| crystal | space group | case | lab value | method | remark | result |
|---|---|---|---|---|---|---|
| orthorhombic V<sub>2</sub>Pt | Fmmm | - | - | PBEsol | - | E<sub>f</sub> -0.3 eV/atom |
| orthorhombic AlInSbBi | Pmm2 | - | - | HSE06 | without LO-TO splitting | highest phonon wavenumber at q = 0 (without LO–TO splitting) 302 cm⁻¹ |
| trigonal Cr<sub>6</sub>S | P-31m | - | - | r²SCAN | doubtful; without LO-TO splitting | highest phonon wavenumber at q = 0 (without LO–TO splitting) 526 cm⁻¹ |
| Mg2CdSe2Te | Cmc21 | - | - | r²SCAN+D4 | - | calculated band gap 2.5 eV |
| rhombohedral Mg<sub>4</sub>ZnO<sub>5</sub> | R-3m | (0001) in-plane biaxial strain of -1.6% | - | r²SCANh | - | calculated band gap 5.3 eV |
| baddeleyite-type NbNO | P2<sub>1</sub>/c | - | - | r²SCAN | - | mean O–neighbor distance (3 nearest neighbors) 2.079 Å |
| SrCaZrPbO6 | R3 | -1.6% uniaxial strain along [1-100] | - | MACE-MPA-0 (machine-learned potential) | - | strain-induced change in total energy 1.837 meV/atom; σ (uniaxial, tension positive) -2.508 GPa |
| triclinic MgZnCdO<sub>3</sub> | P1 | - | - | r²SCAN | - | calculated band gap 1.4 eV |
| B20 nickel monosilicide | - | +2.4% uniaxial strain parallel to [001] | unstrained NiSi (B31 (MnP type), Pnma): density = 5.86 g/cm³ | r²SCAN | - | density ρ 6.458 g cm⁻³; average nearest-neighbour interatomic distance 2.340 Å; d<sub>min</sub>(Ni–first shell) 2.340 Å; longest center-to-vertex distance in the Ni coordination polyhedron 2.438 Å; mean ε<sub>trans</sub> -1.043 % |
| trigonal Sn<sub>3</sub>TeS<sub>2</sub>Se<sub>3</sub> | P3m1 | in the Pt<sub>3</sub>TeS<sub>2</sub>Se<sub>3</sub> lattice | - | rVV10 | - | density of states within about 0.2 eV of the Fermi energy 0.332 states/eV per atom |
| orthorhombic CsRbLi<sub>2</sub>Zn<sub>2</sub>O<sub>4</sub> | C222 | +1% uniaxial strain parallel to [001] | - | r²SCAN | - | calculated band gap 3.0 eV |
| cubic CsRbKIrBr<sub>6</sub> | F-43m | - | - | MS-PBEl | - | atomic volume 37 Å³ per atom |
| tetragonal La<sub>2</sub>Sc<sub>2</sub>Si<sub>2</sub>N | I4/mmm | - | - | MS-PBEl | - | E<sub>f</sub> -1.1 eV/atom |
| monoclinic Gd<sub>2</sub>La<sub>2</sub>O<sub>3</sub>N | Pm | - | - | PBEsol | - | density of states within about 0.4 eV of the Fermi energy 0.368 states/eV per atom; near-E<sub>F</sub> spin polarization -18.60 %; polycrystalline shear modulus in the Voigt-Reuss-Hill approximation 85.17 GPa; aggregate Young's modulus Y (VRH) 213.8 GPa; highest Gamma-point phonon wavenumber of the calculated cell 414.9 cm⁻¹; maximum atom-resolved spin moment 6.829 μ_B |
| tetragonal Al<sub>2</sub>PAs | P-4m2 | P = 4 GPa | - | GFN1-xTB (tight binding) | - | atomic volume 20 Å³ per atom |
| In4P3As | Amm2 | - | - | PBE0 | - | calculated band gap 1.7 eV |
| Cu3AgCl4 | I-42m | +0.8% biaxial strain in the (001) plane | - | PBEsol | - | strain-induced change in total energy 0.199 meV/atom; average in-plane stress (tensile positive) 0.199 GPa |
| hexagonal Te<sub>2</sub>Se | P6<sub>3</sub>mc | - | - | DSH | - | calculated minimum direct energy gap 0.860 eV |
| tetragonal NaMg<sub>2</sub>AlS<sub>4</sub> | I-42m | (100) in-plane biaxial strain of -2.4% | - | r²SCAN | - | calculated band gap 4.1 eV |
| monoclinic Bi<sub>8</sub>Te<sub>3</sub>S<sub>9</sub> | Pm | - | - | r²SCAN+D3(BJ) | doubtful: the cell and its end members may not have kept one structure | ΔE<sub>mix</sub> vs. Pnma Bi<sub>2</sub>S<sub>3</sub> and Pnma Bi<sub>2</sub>Te<sub>3</sub> 21.66 meV/atom |
| rhombohedral ZnHg<sub>3</sub>S<sub>2</sub>Te<sub>2</sub> | R3m | - | - | PBEsol | - | E<sub>f</sub> -0.2 eV/atom |
| monoclinic LaBiInS<sub>4</sub>Cl | Cm | - | - | PBEsol | doubtful | m<sub>h</sub>* (harmonic average over directions) 0.880 mₑ |
| trigonal Pb<sub>2</sub>CdI<sub>6</sub> | P-31m | - | - | r²SCAN+D3(BJ) | without LO-TO splitting | highest phonon wavenumber at q = 0 (without LO–TO splitting) 120 cm⁻¹ |
| monoclinic Cs<sub>3</sub>Bi<sub>3</sub>Te<sub>2</sub>SSe<sub>3</sub> | Cm | - | - | PBEsol | - | m<sub>e</sub>* 0.17 mₑ |